Simulation summary

polar orthorhombic (Pca21) ZrO2, stress-free, uniform polarization reversal through the tetragonal structure
functional: LDA
remark: the same calculation in r2SCAN+rVV10 missed its lab check; real films switch at far lower fields
intrinsic coercive field from the path's steepest slope (forward): 11.1 MV/cm
intrinsic coercive field from the path's steepest slope (backward): 11.1 MV/cm

Σ13 (510)[001] symmetric tilt grain boundary in CsCl-type RuAl
functional: PBEsol + Landauer transport
remark: the same calculation in r2SCAN missed its lab check on pure metals' clean boundaries; its magnetic state is unsure
specific resistance: 0.608 fΩ m²
mean electron reflection probability: 43.9 %
Landauer conductance per area: 0.7220 ×10¹⁵ S/m²

the gas-phase dissociation ReO3F → ReO2F + O
functional: ωB97M-V//ωB97X-D3(BJ)
remark: not checked against measurements
bond dissociation energy at 0 K: 5.65 eV

Cu2Al3 in P-3m1, off-center N on Cu's site
functional: r2SCAN
relaxation volume (180-site supercell): -1.8 Å³
distance from the defect atom to the nearest Al atom: 1.85 Å
displacement of the N defect atom from the center of its site: 1.36 Å
Bader charge of the N defect atom: -2.57 e

SiO2(101) surface (α-cristobalite) bearing 4.9 OH/nm² as single silanols, reaction O-H* + AlCl3 → O-AlCl2* + HCl (first ligand exchange), A = 1.63 nm² per surface cell
functional: ωB97M-V//r2SCAN+rVV10
remark: r2SCAN+rVV10 missed its lab check on barriers; a lower path may exist
activation barrier (from the adsorbed state): 0.58 eV
transition-state energy (relative to the separated reactants): -1.10 eV
reverse barrier (from the adsorbed products): 0.54 eV
overall barrier (largest rise from any state to a later one, desorption included): 0.67 eV

c-Si, titanium on a lattice site (Ti_Si), neutral charge state
functional: r2SCAN + T-matrix and Boltzmann transport
remark: this method missed its lab check
threshold defect concentration (lowering the lattice thermal conductivity at 300 K by 10%): 3.8e+18 cm⁻³
threshold defect concentration (lowering the lattice thermal conductivity at 300 K by 50%): 7.8e+19 cm⁻³

substitutional N at the O site in low-density amorphous InGaZnO4 (ρ = 5.53 g/cm³), charge +1, as N bonded to an O, with O bonded to Ga at 1.99 Å, Zn at 2.09 Å, Zn at 2.12 Å, and N bonded to Zn at 2.13 Å, In at 2.22 Å, In at 2.27 Å, Zn at 2.44 Å
functional: r2SCAN
remark: a learned potential made the glass
O-N bond length: 1.583 Å
highest harmonic wavenumber of the defect's atoms, with the host held: 649 cm-1
Bader charge of that O: -0.93 e
Bader charge of that N: -0.87 e

Ti7Br16 in Pnnm
functional: rev-vdW-DF2
remark: has imaginary modes; open d shells are described poorly without a U
shortest Br-Ti distance: 2.493 Å
shortest Ti-Ti distance: 2.864 Å

pristine W(110), C atom (in C8H23N4Zr; bonded to 3 H and N; one of 7 alike) of reacted Zr(NMe2)4 (split into C8H23N4Zr (on W) and H (on W)), areal coverage of 0.88 per square nanometer
functional: RPBE ΔSCF on r2SCAN+rVV10 geometries
remark: not checked against measurements; other products may be lower
core-level C 1s binding-energy shift (relative to C bonded to 3 H and N in gaseous Zr(NMe2)4, after adding the adsorbate-free surface's work function): -0.63 eV

atomic C adsorbed on Cu(111)
functional: RPBE//rev-vdW-DF2
remark: the same calculation in rev-vdW-DF2 missed its lab check
formation energy (against CH4(g) and H2(g)): 4.22 eV

C1 W1 in P-6m2, freestanding 2.98 nm thick membrane with (0001) surface orientation, made, 21 atomic layers thick, W-terminated top and bottom, current in the [1-100] direction at 300 K
functional: PBEsol + non-self-consistent spin-orbit coupling on rescaled r2SCAN geometries
remark: not checked against measurements
ballistic conductance per width: 12.8 G₀/nm
ballistic conductance per cross-sectional area: 0.333 ×10¹⁵ S/m²
ratio to the bulk's ballistic conductance per area: 1.12
ratio to the bulk's conductivity (at the same constant relaxation time): 1.08

Si-O cleavage by aqueous acetic acid in a Si(OH)3-OSi(OH)3 cluster representing SiO2, 3 additional explicit water molecules, 1 M etchant, associative mechanism
functional: LC-ωPBE-D3(BJ)/SMD//B3LYP-D4
remark: this method missed its lab check; the change with temperature is unreliable
log10 of the Eyring rate per bond in s⁻¹ (80 °C, 1 mol/L of etchant): -0.3

clean α-Al2O3(0001) surface, ordered monolayer of the thiol C12H26S (R-SH → RS* + H*, R = dodecyl, H* on a surface anion), molecular coverage 3.41 nm⁻², 2 per periodic cell
functional: optB88-vdW on rev-vdW-DF2 geometries
remark: not checked against measurements
reaction energy per molecule (from the uncoated surface and the gas, negative if favourable): -2.81 eV

the gas-phase reaction CH3CH(CH3)CHC(CH3)CH3 → CH3CHCHC(CH3)CH3 + CH3
functional: r2SCAN+rVV10//PBE0-D3(BJ)
reaction enthalpy at 298 K: 259.8 kJ/mol

gas-phase reaction WOCl4(PMe3) → WOCl4 + PMe3
functional: a collision-limit estimate on PBE0-D3(BJ)
remark: not checked against measurements
log10 of an upper bound on the high-pressure rate constant in s⁻¹ (200 °C): 6.5
log10 of an upper bound on the high-pressure rate constant in s⁻¹ (300 °C): 8.6
log10 of an upper bound on the high-pressure rate constant in s⁻¹ (400 °C): 10.0

isolated system of one neutral nitrogen atom and one neutral titanium atom, lowest electronic state found, head-on collision, vs. center-of-mass energy
functional: scalar-relativistic CCSD(T)
remark: not checked against measurements
distance of closest approach (at 1000 eV): 0.3447 Å
distance of closest approach (at 3000 eV): 0.2118 Å

cyclo[CH2CH2CH2CH2CHCH] on Si-terminated C54 TiSi2(111)
functional: r2SCAN+rVV10//rev-vdW-DF2
remark: the same calculation in rev-vdW-DF2 missed its lab check
adsorption energy (negative if bound): -0.91 eV
formation energy (against CH4(g) and H2(g)): 5.00 eV

adsorbate reaction BCl* + H* ⟶ HCl* + B* on the (111) surface of rhodium
functional: harmonic transition-state theory on rev-vdW-DF2
remark: this method missed its lab check on barriers
log10 of the forward rate constant in s⁻¹ (200 °C, per site at unit coverages): -8.2
log10 of the forward rate constant in s⁻¹ (300 °C, per site at unit coverages): -4.4
log10 of the forward rate constant in s⁻¹ (400 °C, per site at unit coverages): -1.7
log10 of the backward rate constant in s⁻¹ (300 °C, per site at unit coverages): 9.7

a parallel bilayer of SnS2 on ZrS2 sliding from AbC AbC to AbC BcA stacking, sites lettered from the bottom, anions in capitals, strained to a common lattice
functional: LDA
remark: not checked against measurements; the LDA lacks long-range dispersion
interlayer binding energy (in AbC AbC stacking): 12.17 meV/Å²

interstitial O in a stack of monoclinic HfO2(010) between TiN(001) electrodes with 7.5 more O per nm², 9.9 Å from the electrode's outer plane at interface 2, in the monoclinic HfO2, 9.4×10¹³ per cm²
functional: LAK
remark: one site in one model
charge state at the electrode's Fermi level: -2 e
number of Bader electrons that the electrode gains from the defect: -0.70
Bader charge of the O atom: -1.35 e

gaseous Fe(chd)(CO)2⁺, doublet, cation of: dicarbonyl(1,3-cyclohexadiene)iron
functional: ωB97X-D3(BJ)
Hirshfeld charge on the Fe atom: 0.13 e
Hirshfeld charge on the 1,3-cyclohexadiene ligand: 0.60 e
Hirshfeld charge on each carbonyl ligand: 0.13 e
Hirshfeld spin population on the Fe atom: 1.07
Hirshfeld spin population on the 1,3-cyclohexadiene ligand: -0.02
Hirshfeld spin population on each carbonyl ligand: -0.02

polar orthorhombic HfO2 in Pca2_1, interstitial ruthenium atom (Ru_i)
functional: DD-RSH-CAM
distance from the Ru atom to its nearest neighbour, O (charge -2): 1.99 Å

hydrogenated amorphous silicon carbide (a-SiC:H, 42 at.% H, Si40C44H60 cell), one NH3 molecule, energetically preferred site in one glass model, centered 2.42 Å from the nearest atom of the unperturbed network, closest approach H–H at 1.77 Å
functional: rev-vdW-DF2 on r2SCAN+rVV10 geometries
remark: not checked against measurements; the glass is a bond-switching model
solution energy (from the free gas, negative if bound): -0.32 eV

aqueous cleavage of the Si-O bond of C8H24O4Si4 (SMILES C[Si]1(C)O[Si](C)(C)O[Si:1](C)(C)[O:2][Si](C)(C)O1, between its mapped atoms) by acid hydrolysis with H3O⁺, 3 additional explicit water molecules, 1 M etchant, associative mechanism
functional: LC-ωPBE-D3(BJ)/SMD//B3LYP-D4
remark: this method missed its lab check; the change with temperature is unreliable; probably too high, as the hydronium must stay beside the bond
log10 of the Eyring rate per bond in s⁻¹ (80 °C, 1 mol/L of etchant): -3.4
log10 of the Eyring rate per bond in s⁻¹ (160 °C, 1 mol/L of etchant): -2.4

atomic sulfur incorporated interstitially just below the (111)-oriented Al surface, S in its lowest-energy position at 2.15–4.3 Å depth, 2.0 atoms nm⁻²
functional: rev-vdW-DF2
remark: a host atom moved far off its site
vibrational frequency of S in the fixed host (lowest of three modes): 224 cm⁻¹
vibrational frequency of S in the fixed host (middle of three modes): 226 cm⁻¹
vibrational frequency of S in the fixed host (highest of three modes): 312 cm⁻¹

bare TiN(100) surface, bis(ethylbenzene)molybdenum adsorbed on a full inhibitor layer of 3-hexyne (bound by hexyne → C6H9* + ½ H2; 2.8 per nm²), cell footprint 1.78 nm², gas pressure set to 10 Pa
functional: transition-state theory on rev-vdW-DF2//r2SCAN+rVV10
remark: not checked against measurements; a structure isn't fully relaxed; its electronic state is in doubt; with estimated vibrations
log10 of the equilibrium fractional coverage by the intact molecule, ignoring reactions (250 °C): -8.5

smooth, adsorbate-free (100)-oriented BCC Mo surface, 159 Å² surface supercell
functional: r2SCAN + Boltzmann transport
remark: this method missed its lab check; the bare face reconstructs in this cell
diffuseness 1 - p of electron scattering (share of drift momentum lost, 0 if specular): 0.631
added resistivity times thickness per surface of a thick film: 8.07 μΩ cm nm
diffuseness 1 - p of electron scattering (share of drift momentum lost, 0 if specular) (before relaxation): 0.665
added resistivity times thickness per surface of a thick film (if it were fully diffuse): 12.79 μΩ cm nm

the fcc Rh(111) / 4 atomic planes of CsCl-type NiAl(110) / fcc Rh(111) junction, listed from the bottom up, matched at 13:7:13 surface cells, strained by up to 1%, close-packed rows parallel, the two leads twinned
functional: r2SCAN
remark: an idealized interface
interlayer spacing (between the NiAl and the upper Rh): 2.13 Å
shortest Al-Rh distance (between the NiAl and the upper Rh): 2.45 Å
shortest Ni-Rh distance (between the NiAl and the upper Rh): 2.53 Å

clean Si(001)-(2×1) apart from the reaction site, reaction PH2* → PH* + H* (decomposition of an adsorbed fragment; the group's H moves to a surface Si atom that is two bonds from its site, and its P atom bonds to a surface Si atom that is two bonds from its site) at the two atoms of one dimer (Si-PH2 and Ge-H), A = 2.36 nm² per surface cell
functional: HSE06-D3(BJ)//r2SCAN+rVV10
remark: not checked against measurements; a bare dimer is flat rather than buckled in some state
reaction energy: -0.24 eV
reaction energy (to the product, at the best site found): -0.52 eV

a (111) superlattice of perovskite SrTiO3 and CaTiO3, 2 and 2 cation planes in turn, stress-free, space group P-1, pseudocubic axes a ≤ b ≤ c, single domain at 0 K and fixed strain
functional: LDA
remark: the same calculation in r2SCAN+rVV10 missed its lab check; functionals disagree over twofold along one direction; functionals disagree on whether it's polar; omits the quantum motion that keeps real SrTiO3 non-polar
mean static permittivity: 284
static permittivity normal to the layers: 325
static permittivity along a: 271
static permittivity along b: 278
static permittivity along c: 303

[Pt(C5H7O2)(H2O)2]+ in water, square planar, singlet, ligand bound by 2 carbonyl O; ligand, in any protonation state: acetylacetonate
functional: ωB97M-V/SMD//B3LYP-D4 with no outer waters
intrinsic atomic orbital charge on Pt: 0.92 e
intrinsic atomic orbital charge on the acetylacetonate ligand: -0.34 e
mean intrinsic atomic orbital charge per water ligand: 0.21 e
intrinsic atomic orbital charge on the most positive H: 0.453 e

a-InGaZnO (In:Ga:Zn = 2:1:1), Ga atom (bonded to 4 O; 3.45 Å from the defect) at an O vacancy (charge 0; the missing O was bonded to 2 In and 2 Zn; nearest metals In at 1.3 Å, In at 1.8 Å, Zn at 2.3 Å, Zn at 2.7 Å and Ga at 3.5 Å)
functional: HSE06 on r2SCAN geometries
remark: such values missed their lab check; a learned potential made the glass; includes a lasting rearrangement of the glass
quadrupole coupling C_Q of ⁷¹Ga: -31.0 MHz